Computed values

When nitrogen outdiffusion at the tantalum (110) surface (1.6 N atoms/nm², from its most stable site 2.15 to 4.3 Å deep to that up to 2.15 Å deep) is calculated with rev-vdW-DF2 + harmonic transition-state theory, the base-10 logarithm of the rate constant in s⁻¹ at 200 °C is -7.5, the base-10 logarithm of the rate constant in s⁻¹ at 300 °C is -3.9 and the base-10 logarithm of the rate constant in s⁻¹ at 400 °C is -1.4. When gaseous SiEt(OMe)3 (name: ethyltrimethoxysilane) is calculated with binary-encounter-Bethe (BEB) theory on Hartree-Fock orbitals with an ωB97M-V threshold (remark: not checked against measurements), the total electron-impact ionization cross section at 10 eV is 0.000724 Å², the total electron-impact ionization cross section at 12 eV is 0.230 Å², the total electron-impact ionization cross section at 15 eV is 1.54 Å², the total electron-impact ionization cross section at 20 eV is 5.40 Å², the total electron-impact ionization cross section at 30 eV is 12.2 Å² and the total electron-impact ionization cross section at 50 eV is 18.4 Å². We ran r2SCAN on HSE06 geometries on a N–Ga defect pair (NO–GaSi) in α-quartz silicon(IV) oxide (P3_221, #154) (charge +1, spin 1/2, about C1 symmetry, nucleus: O with 1 N at 1.33 Å and 1 Si at 1.73 Å, 1.33 Å from the atom with the most spin) and found that its ¹⁷O NQCC is -13.2 MHz and its site spin magnetisation (Voronoi-cell integration) is 0.267 electrons. When a top Zn atom (originally bonded to 4 F and 1 O) carrying 1 OH (the surface has 1 F fewer) on fluorinated wurtzite ZnO(10-10), with 11.9 F per nm² (1.34 nm² cell) is calculated with r2SCAN+rVV10 (remark: the surface is metastable, as it has a lower form), the Bader partial charge on the zinc atom is 1.42 e, the Q_Bader(ligands, total) is -0.63 e, the distance the Zn atom is displaced outwards is 0.03 Å, the d_min(Zn–surface) is 1.96 Å and the residual coordination number of the Zn atom to the surface is 4. We ran ωB97M-V//ωB97X-D3(BJ) on gaseous AlMe2Et (name: ethyldimethylaluminium) and found that its change in cation energy upon geometry optimization from the neutral structure is -0.88 eV. We ran ωB97M-V//ωB97X-D3(BJ) on the gas-phase dissociation FeOBr2⁺ (rearranged) → FeOBr + Br⁺ (remark: not checked against measurements; the double hybrid and the other functionals disagree) and found that its dissociation energy D_0 is 3.86 eV. We ran HSE06 ΔSCF on an O atom (bonded to 2 Si at 1.61 to 1.62 Å with an angle of 144°; 4.7 Å from the defect's centre; 3.2 Å into the amorphous SiO2 from the interface at the Si face (0001) of 4H-SiC) at an O vacancy (charge 0; 5.4 Å into the amorphous SiO2 from the interface at the Si face (0001) of 4H-SiC) in a stack of nitrogen-containing SiO2 on the ±(0001) surfaces of 4H-SiC (remark: atoms' shifts narrowly missed their lab check; one small model of the interface) and found that its ΔBE(O 1s) vs. the interior mean of defect-free amorphous SiO2 is -0.19 eV. When Ta_Al in CoAl(110) (Al/Co-terminated, site depth 2.1 Å) is calculated with rev-vdW-DF2 (remark: this method missed its lab check on pure metals), the substitution energy E_sub (Ta on the Al site, elemental solid reference states) is 0.25 eV and the segregation energy relative to the equivalent site 4.1 Å below the surface (negative if this site is favored) is -0.40 eV. We ran DFT-r2SCAN on wurtzite Ga0.75Sc0.25N with Lu on 4.17% of the cation sites (stress-free, one quasi-random Ga34Sc12Lu2N48 cell, single domain) (remark: not checked against measurements) and found that its piezoelectric modulus e33 is 1.56 C m⁻², its piezoelectric modulus e31 is -0.50 C m⁻², its piezoelectric modulus e15 is -0.25 C m⁻² and its thin-film piezoelectric stress constant e31,f (clamped) is -1.24 C m⁻². We ran DFT-PBEsol on a free-standing [2-1-10] nanowire (d = 0.61 nm) of Co (cobalt metal) (P6_3/mmc, #194) (7 atoms per repeat) and found that its fraction of bulk bonds broken in the ideal cut (bond cutoff 2.92 Å) is 36 % and its share of atoms with fewer nearest neighbours than in the bulk (ideal cut) is 86 %. We ran r2SCAN + Landauer transport on an interlayer of carbon (8.1 atoms/nm²) sandwiched between two (111) surfaces of L1_2-ordered Al3Sc (listed from the bottom up, close-packed rows parallel, the two leads aligned) (remark: this method missed its lab check on sharp joins of pure metals; an idealized interface; a lower structure may exist) and found that its AR is 1.93 fΩ m², its average electron reflection coefficient is 51.3 % and its ballistic Landauer conductance per unit area is 0.2656 ×10¹⁵ S/m². When an O atom (neighbours Zn at 1.99 Å (which has 4 O), In at 2.09 Å (5 O), Zn at 2.16 Å (4 O), Zn at 2.16 Å (5 O); 2.43 Å from the defect) at interstitial H (charge 0; as H on metal; nearest metals Zn at 1.7 Å, Zn at 1.7 Å, Ga at 2.5 Å, Zn at 2.9 Å and In at 3.4 Å) in amorphous phase of In-Ga-Zn-O with 1:3:6 cation stoichiometry is calculated with DFT-r2SCAN (remark: a learned potential made the glass; the structure isn't a minimum in HSE06; this form is never the stable one in HSE06), the s-channel spin population in the atom's projector augmented-wave sphere is 0.004 electrons and the p-orbital spin population in the atom's PAW sphere is 0.084 electrons. We ran ωB97M-V//r2SCAN+rVV10 on a full inhibitor layer of HCOOH (bound by HCOOH + NH2* → CHO2* + NH3) on NH2/NH-terminated amorphous Si3N4 (4.3 NH2/nm², 4.3 NH/nm²) (1.16 nm² cell, 4.3 molecules per nm²) (remark: r2SCAN+rVV10 missed its lab check on layers' densities and losses; one patch of a glass that a learned potential made; the slab has a lower form) and found that its average reaction energy per molecule is -0.50 eV and its ΔE_r of re-attaching the weakest-held molecule is -0.41 eV. When Si–C bond scission in Si(OH)2F-CH3, a molecular model of low-k organosilicate glass, via acidic hydrolysis with H3O⁺ in water (3 further explicit waters, etchant at 1 mol/L, associative path) is calculated with ωB97M-V/SMD//B3LYP-D4 (remark: this method missed its lab check; the change with temperature is unreliable; probably too high, as the hydronium must stay beside the bond), the maximum Gibbs energy rise from the reactants or any minimum to a later transition state at 80 °C is 204.5 kJ mol⁻¹, the decadic logarithm of the Eyring–Polanyi rate per bond in s⁻¹ at 80 °C with etchant at 1 mol dm⁻³ is -17.4, the maximum Gibbs energy rise from the reactants or any minimum to a later transition state at 160 °C is 221.3 kJ mol⁻¹ and the decadic logarithm of the Eyring–Polanyi rate per bond in s⁻¹ at 160 °C with etchant at 1 mol dm⁻³ is -13.7. When LuPd2Ge (Pnma, #62) (r2SCAN structure, axes c < b < a) is calculated with PBEsol + Boltzmann transport with a constant relaxation time (remark: the same calculation in r2SCAN missed its lab check on Hall coefficients for a constant mean free path), the weak-field ordinary Hall coefficient at 295 K with the magnetic field along the a axis is -10.7 ×10⁻¹⁰ m³/C, the ordinary R_H at 295 K (H ∥ b, low-field limit, negative if electron-like) is -5.25 ×10⁻¹⁰ m³/C, the weak-field ordinary Hall constant at 295 K for a c-axis field (positive if hole-like) is -6.58 ×10⁻¹⁰ m³/C and the direction-averaged ordinary low-field Hall coefficient R_H at 295 K (negative for electrons) is -7.51 ×10⁻¹⁰ m³/C. We ran transition-state theory on optB88-vdW//r2SCAN+rVV10 on dichlorobis(cyclopentadienyl)hafnium adsorbed on AlN(0001) surface terminated by NH2 on three quarters of the top Al and by NH3 on the remaining quarter (1.00 nm² cell, gas at 10 Pa) (remark: not checked against measurements; the polar slab has an unscreened field) and found that its lg θ_eq for molecular adsorption at 250 °C, with no reactions considered is -6.1.